DFT results

When the Zr2AuGe2(100) surface (space group P4/mbm) (6.8 Å film) is calculated with r2SCAN, the mean distance to the nearest neighbour is 2.628 Å, the distance between the film's outermost nuclei is 5.484 Å and the shortest distance between two atoms is 2.504 Å. We ran LDA on the Ir2NiO6(001) surface (space group P4_2/mnm) (9.2 Å film) and found that its density of states within about 0.2 eV of the Fermi level is 0.810 states/eV per atom, its spin polarisation near the Fermi level is -2.25 % and its largest spin moment on one atom is 0.610 μB. When the Ca4BiTe2Br(100) surface (space group I4/mmm) (12.5 Å film) is calculated with rev-vdW-DF2 (remark: doubtful: it includes the strain energy of another functional's geometry), the surface energy is 0.45 J/m2. We ran PET-OMat-S (machine-learned potential) on neutral antisite Sn on the Sb sublattice (Sn(Sb)) in Pd2Sn4Sb (space group R-3m) (28-atom cell, from the pure elements) and found that its defect formation energy is -0.07 eV. When a (010) slab of RbHS (rubidium hydrogen sulfide) (space group P2_1/m) (10.1 Å film) is calculated with PBEsol+D3(BJ) (remark: doubtful: it includes the strain energy of another functional's geometry), the surface energy is 0.33 J/m2. When Ti2WAl (space group P4/mmm) is calculated with HISS, the density of states within about 0.4 eV of the Fermi level is 0.394 states/eV per atom. When a sheet of InGaSSe (space group P3m1) (1 layer) is calculated with HSE06+D3, the computed band gap is 2.29 eV. When the AlSiP3(100) surface (space group Pnma) (11.7 Å film) is calculated with SCAN (remark: doubtful: the cells may differ in a second way, such as a distortion that only some of them made, so their differences needn't come from the stated change), the electron affinity is 5.03 eV. When a nanosheet of Nb2WS6 (space group C2/m) (1 layer) is calculated with r2SCAN-L (remark: doubtful: it includes the strain energy of another functional's geometry), the energy of formation is -0.98 eV/atom. When W on the Mo site (W(Mo)) in MoAl12 (space group Im-3) (1 in 4) is calculated with PBEsol+DMFT, the largest lasting moment of a d shell in the paramagnet is 0.072 μB and the largest instantaneous moment of a d shell is 1.690 μB. We ran AM05 on BaCaAu2 (space group P4/mmm) (remark: doubtful: it includes the strain energy of another functional's geometry) and found that its energy of formation is -0.69 eV/atom. We ran r2SCAN on Ta substituting for Ti in Ti2W (space group P-3m1) (1 in 36) and found that its lattice constant a is 4.490 Å, its lattice constant c is 2.804 Å, its mean distance from the doped site to its 14 nearest neighbours is 2.955 Å and its change in volume per atom is 0.181 %. We ran HSE06 on the K4InBr5(001) surface (space group I4/m) (9.8 Å film) and found that its computed band gap is 3.99 eV. When RbK2I3 (space group P-3m1) is calculated with r2SCAN, the computed band gap is 4.52 eV. When the Sr2CrN3(001) surface (space group P-1) (18.1 Å film) is calculated with PBEsol, the surface energy is 0.91 J/m2. We ran HSE06 on CuGePS (space group R3m) and found that its computed band gap is 0.64 eV. When a neutral vacant Mg site (Va(Mg)) in MgZn3Se4 (space group P-43m) (32-atom cell, from the pure elements) is calculated with LDA (remark: doubtful: it includes the strain energy of another functional's geometry), the defect formation energy is 5.12 eV. When C on the N site (C(N)) (site 2 of 2) in B5N3P2 (space group Imm2) (1 in 21) is calculated with SevenNet-0 (machine-learned potential), the substitution energy is 0.76 eV. When PtPdSi (space group Pm) is calculated with r2SCAN+D3(BJ), the density of states within about 0.4 eV of the Fermi level is 0.208 states/eV per atom. When the hexagonal palladium monotelluride(10-10) surface (10.8 Å film) is calculated with r2SCAN, the work function is 4.90 eV. We ran N12 on neutral antisite Pt on the Ge sublattice (Pt(Ge)) (site 3 of 3) in Pd4PtNiGe3 (space group P1) (27-atom cell) and found that its density of states within about 0.4 eV of the Fermi level is 0.464 states/eV per atom. We ran HISS+SOC on ZrAuGa (space group F-43m) and found that its computed band gap is 0.80 eV. We ran r2SCAN+rVV10 on TaV3Pt8Ni4 (space group I222) and found that its density of states within about 0.4 eV of the Fermi level is 0.796 states/eV per atom, its spin polarisation near the Fermi level is 43.98 % and its largest spin moment on one atom is 1.192 μB. As measured, bulk CeTi2O6 (C2/m) has a band gap of 2.7 eV. When the CeTi2O6(11-20) surface (space group P-31m) (7.6 Å film) is calculated with r2SCAN, the computed smallest direct gap is 1.828 eV. When CmPd3 (space group Pm-3m) is calculated with OFR2 (remark: not the ground state; doubtful: it includes the strain energy of another functional's geometry), the energy of formation is -0.79 eV/atom. When RbNa2AsO4 (space group I222) is calculated with HSE06, the computed band gap is 5.43 eV. We ran HISS+SOC on the Sc2As(101) surface (space group P4/nmm) (13.9 Å film) (remark: doubtful: it includes the strain energy of another functional's geometry) and found that its surface energy is 1.63 J/m2. We ran rMS-RPBEl on Ta2N (ditantalum nitride) (space group P-31m) and found that its density of states within about 0.4 eV of the Fermi level is 0.368 states/eV per atom. We ran PBEsol on a neutral vacant Cs site (Va(Cs)) (11-fold site) in Cs2Sb (space group Pnma) (48-atom cell) (remark: doubtful) and found that its net spin moment of the cell is 0.457 μB. We ran rev-vdW-DF2 on Zn substituting for Pt in LaPtCu4 (space group F-43m) (1 in 4) and found that its density of states within about 0.4 eV of the Fermi level is 0.443 states/eV per atom. We ran LDA on HfZrTi6Mn4 (space group I4/mmm) and found that its computed band gap is 0.00 eV. We ran r2SCAN on PdCoIn4 (space group P4/mmm) and found that its density of states within about 0.4 eV of the Fermi level is 0.580 states/eV per atom, its shear modulus (Hill average) is 33.98 GPa, its Young's modulus (Hill average) is 90.98 GPa, its elastic constant C11 is 137.7 GPa, its elastic constant C12 is 72.43 GPa and its elastic constant C13 is 72.18 GPa.